Q: What does r2SCAN+D3(BJ) give for Zn incorporated on the Ag sublattice in AgNCO in Cmcm, No. 63 (8.33% Zn)?
A: The lattice constant a is 3.525 Å, the lattice constant b is 10.80 Å, the lattice constant c is 6.027 Å, the mean distance from the doped site to its 2 nearest neighbours is 1.987 Å and the change in volume per atom is -2.432 %.

Task: estimate the DFT (PBEsol) result for Ta incorporated on the Nb sublattice (site 2 of 2) in a sheet of Nb₂Mo₃Se₁₀ (1 in 4).
Answer: lattice constant a 3.331 Å, lattice constant b 14.51 Å, height between the outermost atoms 3.404 Å, mean distance from the doped site to its 6 nearest neighbours 2.567 Å and change in area per atom 0.010 %

Task: estimate the DFT (r2SCAN) result for Mn incorporated on the Ru sublattice in half-Heusler VRuSb in F-43m, No. 216 (1 in 8) (remark: doubtful).
Answer: lattice constant a 6.004 Å, mean distance from the doped site to its 8 nearest neighbours 2.575 Å and change in volume per atom -0.164 %

Task: estimate the DFT (r2SCAN) result for TiRu3Al2 in P4/mmm.
Answer: lattice constant a 3.026 Å and lattice constant c 8.956 Å

Q: What does DFT (r2SCAN) give for HfTa₃Nb₂N₆ in P3m1, No. 156?
A: The lattice constant a is 2.982 Å and the lattice constant c is 16.77 Å.

Q: What does DFT (r2SCAN) give for B incorporated on the C sublattice (site 2 of 5) in ordered Ta₀.₂Nb₁.₈C in P3m1, No. 156 (20% B)?
A: The lattice constant a is 3.139 Å, the lattice constant c is 24.98 Å, the mean distance from the doped site to its 6 nearest neighbours is 2.243 Å and the change in volume per atom is 0.876 %.

Q: What does DFT (r2SCAN) give for KAuCdSe2 in P-1?
A: The lattice constant a is 5.595 Å, the lattice constant b is 7.230 Å and the lattice constant c is 7.385 Å.

Task: estimate the DFT (r2SCAN) result for ZnAl₅S₈ in F-43m, No. 216.
Answer: lattice constant a 10.02 Å